Computed values

| Crystal | Space group | System | Functional | Remark | Result |
|---|---|---|---|---|---|
| monoclinic Hg₅SSeTe₃ | Cm, monoclinic | Bi substitutional on Te (BiTe) (site 3 of 3), 1/9 substitution | optB88-vdW | doubtful | net spin moment of the cell 0.253 μB; largest spin moment on one atom 0.072 μB |
| La2Rh2Au | P4/mbm | neutral Au vacancy, 30-atom cell | HSE12s | - | density of states within about 0.4 eV of the Fermi level 0.476 states/eV per atom |
| tetragonal scandium tin oxide (Sc₃SnO) | P4/mbm, tetragonal | (101) surface plane, 12.7 Å thin film | BEEF-vdW | - | density of states within about 0.2 eV of the Fermi level 0.990 states/eV per atom |
| rhombohedral barium copper sulfide (BaCu₃S₃) | R-3, rhombohedral | neutral S vacancy (VS), 28 atoms/cell | optPBE-vdW | - | density of states within about 0.4 eV of the Fermi level 0.465 states/eV per atom |
| rhombohedral BaSrNCl(11-20) surface | R3m, rhombohedral | 11.8 Å thin film | r2SCAN | - | theoretical smallest direct gap 1.273 eV |
| orthorhombic scandium tantalum germanide (Sc₁₀TaGe₅) | Amm2, orthorhombic | two widely spaced dopants | mBEEF | doubtful: it includes the strain energy of another functional's geometry | interaction energy of the pair (negative for attraction) 0.271 eV |
| tetragonal intermetallic Sc₅Co₄Ga(101) surface | P4/mmm, tetragonal | 9.2 Å thin film | PBEsol | - | magnetic moment 0.14 μB per atom |
| trigonal Na₃Ba₃PBi₂ | P31m, trigonal | neutral antisite Na on the Ba sublattice (NaBa), 27-atom cell, chemical potentials of the pure elements | r2SCAN | - | formation energy 1.98 eV |
| NbCo4Al | F-43m | Cd substituting for Al, 1 in 4 | PBEsol | - | substitution energy 1.28 eV |
| Pb6S2Te3Se | Cm | - | r2SCAN | doubtful | hole mass (harmonic mean over directions) 0.149 m_e |
| rhombohedral yttrium aluminum oxide (Y₃AlO) | R-3m, rhombohedral | Fe substitutional on Al (FeAl), 1/7 substitution | HISS | doubtful | net spin moment of the cell 1.84 μB |
| monoclinic Y₂STeSe | Cm, monoclinic | - | r²SCAN+rVV10 | doubtful | electron effective mass 0.64 electron masses |
| monoclinic CsRbK₂Pd₂Te₄ | C2, monoclinic | - | HSE06 | doubtful | electron effective mass 0.44 electron masses |
| monoclinic Be₂Si₂NAs₃ | C2, monoclinic | - | GW (G0W0@r²SCAN) | - | theoretical band gap 1.52 eV |
| triclinic Mo₃VSe₄Te₄ | P1, triclinic | neutral Te vacancy (Vac_Te) (site 3 of 4), 24 atoms/cell | HSE06 | - | density of states within about 0.4 eV of the Fermi level 0.171 states/eV per atom; spin polarisation near the Fermi level -17.02 %; net spin moment of the cell 1.5 μB; largest spin moment on one atom 1.462 μB |
| rhombohedral indium nickel oxide (InNiO₃) | R3c, rhombohedral | (11-20) surface plane, 5.2 Å thin film | PBEsol | - | electron affinity 5.81 eV |
| rhombohedral iridium nickel boride (Ir₃NiB₃) | R-3, rhombohedral | - | PET-OMat-S (machine-learned potential) | - | elastic constant C44 100.9 GPa; Poisson's ratio (Hill average) 0.358 |
| YHBrI | R3m | - | rev-vdW-DF2 | - | volume 24.1 Å³ per atom |
| Li2NiIn | F-43m | (110) surface, 10.8 Å film | PBEsol | - | surface energy 1.01 J/m² |
| orthorhombic intermetallic PtPd₂Cu | Cmcm, orthorhombic | - | HSE06 | - | density of states within about 0.2 eV of the Fermi level 0.999 states/eV per atom |
| tetragonal intermetallic ZrW₄Mo₅(110) surface | P4/mmm, tetragonal | 6.7 Å thin film | r2SCAN | doubtful | density of states within about 0.2 eV of the Fermi level 0.952 states/eV per atom |
| monoclinic Ni₃Si₂Ge₂ | Cm, monoclinic | - | MS-PBEl | doubtful: it includes the strain energy of another functional's geometry | energy of mixing from Ni3Si4 and Ni3Ge4 in the R-3m structure 22.66 meV/atom |
| BePbSb2 | I-42d | - | vdW-DF2 | - | formation energy 0.10 eV per atom |
| cubic silver sulfide (AgS₂) | Pa-3, cubic | (001) surface plane, 6.1 Å thin film | PBEsol | - | theoretical band gap 0.00 eV |
| cubic intermetallic ScRhCu₄ | F-43m, cubic | neutral antisite Rh on the Cu sublattice (RhCu), 24-atom cell, chemical potentials of the pure elements | PBEsol | - | formation energy -0.10 eV |
| wurtzite GaAs | P63mc | Sb substituting for Ga, 1 in 18 | MACE-MPA-0 (machine-learned potential) | - | substitution energy 1.47 eV |
| tetragonal intermetallic Mg₂TaPd₉ | P4/mmm, tetragonal | neutral Pd vacancy (VPd) (site 4 of 4), 24-atom cell, chemical potentials of the pure elements | PBEsol | - | formation energy 2.01 eV |
| tetragonal intermetallic HfZr₂Ga₂ | P4/mbm, tetragonal | Sn substitutional on Ga (SnGa), 1/12 substitution | r2SCAN | - | lattice constant a 7.306 Å; lattice constant c 3.729 Å; mean distance from the doped site to its 9 nearest neighbours 2.907 Å; change in volume per atom 1.236 % |
| tetragonal intermetallic V₄W₃Cr(110) surface | P4/mmm, tetragonal | 8.5 Å thin film | WC | doubtful: it includes the strain energy of another functional's geometry | surface energy 3.26 J/m² |
| hexagonal ordered Ba₀.₅Sr₀.₅O(11-20) surface | P-6m2, hexagonal | 7.3 Å thin film | r2SCAN | - | ionization energy 1.98 eV |
| MgHf2C | R-3m | - | SevenNet-0 (machine-learned potential) | - | volume 18.6 Å³ per atom |
| Hf2SnSe6 | C2/m | neutral Se interstitial, 27-atom cell | optB88-vdW | - | theoretical gap between filled and empty levels 0.000 eV |